Simulation summary

r²SCAN+rVV10 predicts that AgSe2Cl (P21/c, no. 14) has an electron mass within layers of 1.1 m_e, an electron density of states mass of 0.95 m_e, an effective density of conduction states at 300 K of 2.3e+19 per cm³, a distance to the next conduction band of 0.03 eV, a hole mass of 2.0 m_e and a hole mass within layers of 1.8 m_e.

r²SCAN+rVV10 predicts that CuPO3 (Pbcm, no. 57) has an electron mass within layers of 0.77 m_e, an electron density of states mass of 0.81 m_e, an effective density of conduction states at 300 K of 1.8e+19 per cm³, a distance to the next conduction band of 0.86 eV, a hole mass of 3.6 m_e and a hole mass within layers of 2.6 m_e.

r²SCAN+rVV10 predicts that ZrSnSeS3 (Pmn21, no. 31) has an electron mass within layers of 0.36 m_e, an electron density of states mass of 1.3 m_e, an effective density of conduction states at 300 K of 3.7e+19 per cm³, a distance to the next conduction band of 0.00 eV, a hole mass of 1.2 m_e and a hole mass within layers of 3.7 m_e.

r²SCAN+rVV10 predicts that Ba(H2PO2)2 (Ccce, no. 68) has an electron mass within layers of 0.82 m_e, an electron density of states mass of 0.77 m_e, an effective density of conduction states at 300 K of 1.7e+19 per cm³, a distance to the next conduction band of 0.77 eV, a hole mass of 1.8 m_e and a hole mass within layers of 1.8 m_e.

r²SCAN+rVV10 gives C8H8CuN6O4 (P21/c, no. 14) an electron mass within layers of 1.7 m_e, an electron density of states mass of 2.1 m_e, an effective density of conduction states at 300 K of 7.7e+19 per cm³, a distance to the next conduction band of its spin of 0.14 eV, a distance to the conduction bottom of the other spin of 0.10 eV and a hole mass of 8.0 m_e.

r²SCAN+rVV10 predicts that PuSe2I2 (P-1) has an electron mass within layers of 19 m_e, an electron density of states mass of 15 m_e, an effective density of conduction states at 300 K of 1.4e+21 per cm³, a distance to the next conduction band of its spin of 0.01 eV, a hole mass of 9.3 m_e and a hole mass within layers of 7.8 m_e.

r²SCAN+rVV10 predicts that SnGe2TeSe2 (Cmc21, no. 36) has an electron mass within layers of 0.48 m_e, an electron density of states mass of 1.9 m_e, an effective density of conduction states at 300 K of 6.4e+19 per cm³, a distance to the next conduction band of 0.00 eV, a hole mass of 0.14 m_e and a hole mass within layers of 0.096 m_e.

r²SCAN+U+rVV10 predicts that MnAl(HPO4)2(OH)·6H2O (P-1) has an electron mass within layers of 0.53 m_e, an electron density of states mass of 0.33 m_e, an effective density of conduction states at 300 K of 4.7e+18 per cm³, a distance to the next conduction band of its spin of 1.67 eV, a distance to the conduction bottom of the other spin of 0.13 eV and a hole density of states mass of 11 m_e.